DFT results

Q: What does HSE06 + transition-state theory with a kT/h prefactor give for an O vacancy near the interface of SiO2 on Si0.75Ge0.25(001) strained to Si (5.7 Å into the amorphous SiO2 from interface 1, total charge 0, reaction: Si-Si + H2O → Si-OH + H-Si) (remark: one path at one site in one model; not checked against measurements)?
A: The base-10 logarithm of the zero-point-corrected forward rate in s⁻¹ at 125 °C is -3.4, the base-10 logarithm of the zero-point-corrected forward rate in s⁻¹ at 400 °C is 3.5, the log10(k_reverse [s⁻¹]) at 125 °C, incl. ZPE is -26.4 and the log10(k_reverse [s⁻¹]) at 400 °C, incl. ZPE is -10.1.

Q: What does HISS + transition-state theory with a kT/h prefactor give for a Si dangling bond (backed by two Ge and one O) near the interface of HfO2/SiO2 on Si0.75Ge0.25(001) strained to Si (0.4 Å into the Si0.75Ge0.25 from interface 4, the lower (001) face of Si0.75Ge0.25 against SiO2, total charge 0, reaction: Si-H → H in one of that atom's back bonds) (remark: one path at one site in one model; the same calculation in HSE06 missed its lab check)?
A: The base-10 logarithm of the zero-point-corrected forward rate in s⁻¹ at 125 °C is -14.5, the base-10 logarithm of the zero-point-corrected forward rate in s⁻¹ at 400 °C is -3.1, the log10(k_reverse [s⁻¹]) at 125 °C, incl. ZPE is 10.7 and the log10(k_reverse [s⁻¹]) at 400 °C, incl. ZPE is 11.9.

Q: What does HISS + transition-state theory with a kT/h prefactor give for regular Hf-O bond near the a-HfO2/a-In3GaZn2O8 interface (1.7 Å into the amorphous HfO2 from interface 2, total charge 0, reaction: Hf-O + H2 → Hf-H + H-O) (remark: one path at one site in one model; not checked against measurements)?
A: The base-10 logarithm of the zero-point-corrected forward rate in s⁻¹ at 125 °C is -3.4, the base-10 logarithm of the zero-point-corrected forward rate in s⁻¹ at 400 °C is 3.5, the log10(k_reverse [s⁻¹]) at 125 °C, incl. ZPE is 5.8 and the log10(k_reverse [s⁻¹]) at 400 °C, incl. ZPE is 9.0.

Task: estimate the HISS + transition-state theory with a kT/h prefactor result for a regular Si-O bond near the interface of SiO2 on Si(001) (0.7 Å into the amorphous SiO2 from interface 1, total charge 0, reaction: among the atoms of Si-O + H2, a step that breaks H-H and forms Si-H and O-H) (remark: one path at one site in one model; a more direct path may be much lower; not checked against measurements).
Answer: base-10 logarithm of the zero-point-corrected forward rate in s⁻¹ at 125 °C -18.0, base-10 logarithm of the zero-point-corrected forward rate in s⁻¹ at 400 °C -5.1, log10(k_reverse [s⁻¹]) at 125 °C, incl. ZPE 6.2 and log10(k_reverse [s⁻¹]) at 400 °C, incl. ZPE 9.2

Task: estimate the RPBE + transition-state theory with a kT/h prefactor result for a Ge DB backed by three Ge atoms near the Ge(001)/GeO2 interface, interface model 2 (0.2 Å into the Ge from interface 2, total charge 0, reaction: Ge• + H2 → Ge-H + H) (remark: one path at one site in one model; the released atom ends up bonded, not free; not checked against measurements).
Answer: base-10 logarithm of the zero-point-corrected forward rate in s⁻¹ at 125 °C -5.9, base-10 logarithm of the zero-point-corrected forward rate in s⁻¹ at 400 °C 2.0, log10(k_reverse [s⁻¹]) at 125 °C, incl. ZPE 0.3 and log10(k_reverse [s⁻¹]) at 400 °C, incl. ZPE 5.7

Q: What does HSE06 + transition-state theory with a kT/h prefactor give for an O vacancy near the interface of amorphous SiO2 on amorphous InGaZnO4 (model 2) (6.6 Å into the amorphous InGaZnO4 from interface 1, total charge +1, reaction: H in the O vacancy → the vacancy + H on a nearby anion) (remark: one path at one site in one model; not checked against measurements)?
A: The base-10 logarithm of the zero-point-corrected forward rate in s⁻¹ at 125 °C is -4.4 and the base-10 logarithm of the zero-point-corrected forward rate in s⁻¹ at 400 °C is 2.9.

Q: What does HISS + transition-state theory with a kT/h prefactor give for non-defect O atom near the interface of a-InGaZn4O7 with an a-HfO2 overlayer (5.5 Å into the amorphous HfO2 from interface 2, total charge +1, reaction: among the atoms of O-H, a step that breaks O-H, O-Hf, Hf-H and Hf-O and forms Ga-O, O-Hf, O-Hf, Hf-O, Hf-O, Hf-O and O-H) (remark: one path at one site in one model; a more direct path may be much lower; an end point may not be fully relaxed; not checked against measurements)?
A: The base-10 logarithm of the zero-point-corrected forward rate in s⁻¹ at 125 °C is 9.4, the base-10 logarithm of the zero-point-corrected forward rate in s⁻¹ at 400 °C is 11.0, the log10(k_reverse [s⁻¹]) at 125 °C, incl. ZPE is -7.6 and the log10(k_reverse [s⁻¹]) at 400 °C, incl. ZPE is 1.0.

Q: What does r²SCAN + transition-state theory with a kT/h prefactor give for non-defect O atom near the interface of a-InGa3Zn2O8 with an a-HfO2 overlayer (5.8 Å into the amorphous HfO2 from interface 1, total charge +1, reaction: O-H → H on another O, sought towards the channel's middle) (remark: one path at one site in one model; the reactants have a lower arrangement; not checked against measurements)?
A: The base-10 logarithm of the zero-point-corrected forward rate in s⁻¹ at 125 °C is 9.2 and the base-10 logarithm of the zero-point-corrected forward rate in s⁻¹ at 400 °C is 10.9.

Task: estimate the HISS + transition-state theory with a kT/h prefactor result for a regular Si-N bond near the interface of nitrided SiO2 on 4H-SiC(11-20) (0.8 Å into the 4H-SiC from interface 1, total charge 0, reaction: among the atoms of Si-N + HF, a step that breaks F-H and forms Si-F and N-H) (remark: one path at one site in one model; a more direct path may be much lower; not checked against measurements).
Answer: base-10 logarithm of the zero-point-corrected forward rate in s⁻¹ at 125 °C -6.3, base-10 logarithm of the zero-point-corrected forward rate in s⁻¹ at 400 °C 1.8, log10(k_reverse [s⁻¹]) at 125 °C, incl. ZPE -0.4 and log10(k_reverse [s⁻¹]) at 400 °C, incl. ZPE 5.3

Task: estimate the HISS + transition-state theory with a kT/h prefactor result for an In dangling bond (backed by two As and two O) near the interface of Al2O3 on In-terminated InAs(001) (1.0 Å into the InAs from interface 1, the upper cation-terminated (001) face of InAs against Al2O3, total charge 0, reaction: In• + H2 → In-H + H) (remark: one path at one site in one model; the released atom ends up bonded, not free; may include a change elsewhere in the stack; a carrier stays in the bands, so the reacting atoms have another charge; not checked against measurements).
Answer: base-10 logarithm of the zero-point-corrected forward rate in s⁻¹ at 125 °C -7.0, base-10 logarithm of the zero-point-corrected forward rate in s⁻¹ at 400 °C 1.3, log10(k_reverse [s⁻¹]) at 125 °C, incl. ZPE 1.8 and log10(k_reverse [s⁻¹]) at 400 °C, incl. ZPE 6.5

Task: estimate the HSE06 + transition-state theory with a kT/h prefactor result for a threefold-coordinated Si atom with one dangling bond and three N neighbours, near the interface between Si3N4 and the polar faces of Al0.25Ga0.75N (1.0 Å into the amorphous Si3N4 from interface 2, the N face, (000-1), of Al0.25Ga0.75N against Si3N4, total charge 0, reaction: Si• + H2 → Si-H + H) (remark: one path at one site in one model; not checked against measurements).
Answer: base-10 logarithm of the zero-point-corrected forward rate in s⁻¹ at 125 °C 7.6 and base-10 logarithm of the zero-point-corrected forward rate in s⁻¹ at 400 °C 10.0

Task: estimate the r²SCAN+rVV10 + transition-state theory with a kT/h prefactor result for a Ge3≡Ge• dangling bond near the SiO2/Ge(001) interface (0.7 Å into the Ge from interface 1, total charge 0, reaction: Ge• + H2 → Ge-H + H) (remark: one path at one site in one model; not checked against measurements).
Answer: base-10 logarithm of the zero-point-corrected forward rate in s⁻¹ at 125 °C -5.0 and base-10 logarithm of the zero-point-corrected forward rate in s⁻¹ at 400 °C 2.5

Q: What does HISS + transition-state theory with a kT/h prefactor give for near-interface Si dangling bond (back bonds: 2 N, 1 O) in Si4O5N2 on Si(001) (4.1 Å into the amorphous Si4O5N2 from interface 1, total charge 0, reaction: Si-F + H2O → Si-OH + HF) (remark: one path at one site in one model; an end point may not be fully relaxed; not checked against measurements)?
A: The base-10 logarithm of the zero-point-corrected forward rate in s⁻¹ at 125 °C is -8.3 and the base-10 logarithm of the zero-point-corrected forward rate in s⁻¹ at 400 °C is 0.6.

Task: estimate the HISS + transition-state theory with a kT/h prefactor result for N-vacancy defect near the interface between Al2O3 and GaN(0001) (1.5 Å into the GaN from interface 1, the Ga face, (0001), of GaN against Al2O3, total charge +1, reaction: the N vacancy + H2 → 2 H on its cations) (remark: one path at one site in one model; not checked against measurements).
Answer: base-10 logarithm of the zero-point-corrected forward rate in s⁻¹ at 125 °C 2.5, base-10 logarithm of the zero-point-corrected forward rate in s⁻¹ at 400 °C 7.0, log10(k_reverse [s⁻¹]) at 125 °C, incl. ZPE -12.1 and log10(k_reverse [s⁻¹]) at 400 °C, incl. ZPE -1.6

Q: What does RPBE + transition-state theory with a kT/h prefactor give for an N dangling bond (backed by two Si) near the interface of Si2N2O on Si(001) (4.6 Å into the amorphous Si2N2O from interface 1, total charge 0, reaction: N-H → bare N + H on a nearby anion) (remark: one path at one site in one model; not checked against measurements)?
A: The base-10 logarithm of the zero-point-corrected forward rate in s⁻¹ at 125 °C is -18.0, the base-10 logarithm of the zero-point-corrected forward rate in s⁻¹ at 400 °C is -5.1, the log10(k_reverse [s⁻¹]) at 125 °C, incl. ZPE is 6.5 and the log10(k_reverse [s⁻¹]) at 400 °C, incl. ZPE is 9.3.

Q: What does LC-ωPBE + transition-state theory with a kT/h prefactor give for trivalent Si center back-bonded to two Si atoms and one O atom near the Si(001)/Al2O3 interface (0.6 Å into the Si from interface 1, the upper (001) face of Si against Al2O3, total charge 0, reaction: Si• + H2 → Si-H + H) (remark: one path at one site in one model; the released atom ends up bonded, not free; may include a change elsewhere in the stack; the same calculation in HSE06 missed its lab check)?
A: The base-10 logarithm of the zero-point-corrected forward rate in s⁻¹ at 125 °C is 3.4 and the base-10 logarithm of the zero-point-corrected forward rate in s⁻¹ at 400 °C is 7.5.